DFT results

DFT (r2SCAN) run on SrIr2Ga2B (space group P4/mmm) finished: 450 nm reflectance = 41 %, 550 nm reflectance = 39 %, 633 nm reflectance = 47 %, 650 nm reflectance = 46 %
hybrid DFT (HSE06) run on monoclinic CuSc2(P2O7)2 (space group #14) finished: magnitude of the largest Cu magnetic moment within atomic spheres = 0.77 Bohr magnetons
DFT (r2SCAN) run on monoclinic lithium ruthenium iridium oxide Li4RuIrO6 (space group #5) finished: net magnetic moment μ = 0.0 Bohr magnetons per atom
DFT (r2SCAN) run on hexagonal intermetallic Ta2V3Sn (space group #194) finished: Ta-site V_zz = -9.44 ×10²¹ V/m², EFG asymmetry parameter η at the Ta site = 0.00, Ta quadrupolar coupling magnitude = 723 MHz, Ta NQR frequency ν_NQR (highest line) = 155 MHz, V-site V_zz = 2.12 ×10²¹ V/m², EFG asymmetry parameter η at the V site = 0.90
r2SCAN+rVV10 run on tetragonal La5Sb2NSe (space group #123) finished: Sb-site V_zz = -0.39 ×10²¹ V/m², EFG asymmetry parameter η at the Sb site = 0.00, Sb quadrupolar coupling magnitude = 5.15 MHz, Sb NQR frequency ν_NQR (highest line) = 1.55 MHz, N-site V_zz = 6.06 ×10²¹ V/m², EFG asymmetry parameter η at the N site = 0.00
DFT (r2SCAN) run on trigonal intermetallic SrCaZn2Ga2 (space group #164) finished: Sr 4d partial density of states at the Fermi level per eV per Sr atom = 0.40, Ca 3d partial density of states at the Fermi level per eV per Ca atom = 0.27, Zn 3d partial density of states at the Fermi level per eV per Zn atom = 0.009, Ga 4s partial density of states at the Fermi level per eV per Ga atom = 0.016, Ga 4p partial density of states at the Fermi level per eV per Ga atom = 0.42
hybrid DFT (HSE06) run on tetragonal magnesium zinc manganese oxide Mg30ZnMnO32 (space group #123) finished: magnitude of the largest Mn magnetic moment within atomic spheres = 4.21 Bohr magnetons
DFT (r2SCAN) run on tetragonal intermetallic Zr2MnGa8 (space group #123) finished: product of resistivity and electron mean free path along the least favourable axis = 21.9 ×10⁻¹⁶ Ω m²
r2SCAN+U run on CaMnF4 (space group C2/c) finished: net magnetic moment μ = 0.8 Bohr magnetons per atom
r2SCAN+rVV10 run on orthorhombic cesium lithium manganese sulfide Cs2LiMnS4 (space group #70) finished: Cs-site V_zz = 9.11 ×10²¹ V/m², EFG asymmetry parameter η at the Cs site = 0.87, Cs quadrupolar coupling magnitude = 0.756 MHz, Cs NQR frequency ν_NQR (highest line) = 0.149 MHz, Li-site V_zz = -0.051 ×10²¹ V/m², EFG asymmetry parameter η at the Li site = 0.10
r2SCAN + SOC run on triclinic Li7P3S11 (space group #2) finished: electronic band gap at the r2SCAN+SOC level = 2.98 eV
DFT (r2SCAN) run on monoclinic intermetallic Zr3Au2Al4 (space group #12) finished: interband ε_2 at 3 eV = 13, interband ε_2 at 5 eV = 12